Calculated properties

According to GGA-PBEsol, PdAuSnBi (P3m1) has an energy of formation of -0.3 eV per atom.
At the r²SCAN level, Zr2Ti3Si4 (P2_1/c) shows a density of states within about 0.4 eV of the Fermi level of 0.588 states/eV per atom.
According to MACE-MPA-0 (machine-learned potential), a (010)-oriented surface of Na2AuCoO4 (Amm2) (7.2 Å thick film) (remark: not the ground state) has a surface energy of 0.4 J/m².
At the DFT-LDA level, As substituting for Ge in Sc3CoIn3Ge2 (P31m) (1 in 6) (remark: doubtful: it includes the strain energy of another functional's geometry) shows a substitution energy of -0.2 eV.
According to HSE, In3AlP2Sb2 (Cmm2) has a lattice constant a of 8.600 Å, a lattice constant b of 8.675 Å and a lattice constant c of 6.131 Å.
In the lab, CoPt (P4/mmm) shows a band gap of 0 eV (metallic, no gap). According to GGA-PBEsol, CoPt (P-1) has a calculated band gap of 0.0 eV.
According to r²SCAN, Au substituting for Be (Au_Be) (site 1 of 2) in Be2SnSiP4 (I-4) (site fraction 1/10) (remark: doubtful: the moment doesn't fit the electron count, so bands are partly filled on this k-mesh) has a net spin moment of the cell of 0.852 μB and a largest spin moment on one atom of 0.110 μB.
At the SevenNet-0 (machine-learned potential) level, a neutral Si vacancy (site 8 of 8) in SnGe5Si8 (R3m) (42-atom cell, from the pure elements) (remark: doubtful: a label or description may not fit the structure that was computed) shows a defect formation energy of 2.1 eV.
At the r2SCAN+D3(BJ) level, TaMo2S3Se3 (Cm) shows a lattice constant a of 12.63 Å, a lattice constant b of 3.300 Å and a lattice constant c of 9.797 Å.
In experiments on Bi2Te2Se (R-3m), the band gap is 0.3 eV. According to BLYP, Bi2Te2Se (P2_1/m) has a calculated smallest direct gap of 0.575 eV.
According to GAM, Te substituting for Ag (Te_Ag) in orthorhombic AgCNS (Pnnm) (site fraction 1/8) (remark: doubtful: it includes the strain energy of another functional's geometry) has a substitution energy of 1.6 eV.
At the HISS level, Cr substituting for vanadium (Cr_V) in SrV2O5 (Pmmn) (site fraction 1/8) (remark: doubtful: the cell isn't fully relaxed) shows a calculated widest gap near the Fermi level of 3.889 eV, a calculated gap between filled and empty levels of 3.889 eV, a net spin moment of the cell of 1 μB and a largest spin moment on one atom of 1.642 μB.